Calculated properties

Task: estimate the optB88-vdW result for a neutral Al-on-Ga antisite defect (site 4 of 4) in Ga$_4$Al$_4$N$_7$P (Pm) (periodic cell with 32 atoms).
Answer: computed HOMO-LUMO energy gap ΔE$_{HL}$ 0.000 eV

Task: estimate the r2SCAN meta-GGA result for BaGa (I4/mmm).
Answer: density of states within about 0.2 eV of the Fermi energy 0.814 states/eV per atom

Q: What does DFT-LDA give for Zr$_6$NO$_2$ (Pnnm) (remark: doubtful: it includes the strain energy of another functional's geometry)?
A: The formation enthalpy is -1.97 eV per atom.

Task: estimate the r2SCAN+D3(BJ) result for CuSbS (010) (Pnma) (4.0 Å thick).
Answer: specific surface energy 0.53 J m-2

Q: What does BLYP+U give for scheelite-type thulium vanadate (001) (5.5 Å thick)?
A: The net magnetization is 0.33 Bohr magnetons per atom.

Q: What does r2SCAN+rVV10 give for substitutional Ga on the Mn site in MnIn$_2$GeO$_6$ (R3) (1/4 substitution) (remark: doubtful: the moment doesn't fit the electron count, so bands are partly filled on this k-mesh)?
A: The computed largest energy gap near the Fermi level is 0.922 eV and the computed HOMO-LUMO energy gap ΔE$_{HL}$ is 0.000 eV.

Q: What does r2SCAN meta-GGA give for K$_2$HgCl$_4$ (001) (C2/m) (13.8 Å thick)?
A: The VBM depth below vacuum is 6.13 eV.

Q: What does HSE06 hybrid DFT give for substitutional S on the P site in SrPdP (P6$_3$/mmc) (1/8 substitution) (remark: doubtful)?
A: The density of states within about 0.4 eV of the Fermi energy is 0.241 states/eV per atom.

Task: estimate the DFT (PBEsol) result for K$_2$Sr$_2$STe$_2$ (Immm).
Answer: isotropic aggregate V$_S$ 1.657 km s⁻¹ and elastic-constant Debye temperature T$_D$ 168.3 K

Task: estimate the SG4 result for a neutral Pd vacancy in MgPt$_6$Pd (Fm$\bar{3}$m) (periodic cell with 32 atoms).
Answer: density of states within about 0.4 eV of the Fermi energy 1.009 states/eV per atom

Task: estimate the MS-B86bl result for ZrNi$_2$Zn$_3$ (P6/mmm).
Answer: density of states within about 0.4 eV of the Fermi energy 0.566 states/eV per atom

Q: What does SOGGA give for B$_6$P$_2$AsSb$_3$ (P3m1)?
A: The computed largest energy gap near the Fermi level is 0.240 eV and the computed HOMO-LUMO energy gap ΔE$_{HL}$ is 0.240 eV.